Computed values

optB88-vdW//rev-vdW-DF2 predicts that *NH2 + *O → *NH + *OH on the mixed Si/Ti-terminated Ti5Si3(0001) surface (remark: the same calculation in rev-vdW-DF2 missed its lab check; the program warned about an electronic state; an adsorbed atom has sunk below the surface; a much lower path may exist) has an activation barrier from reactants adsorbed at infinite separation of 2.66 eV.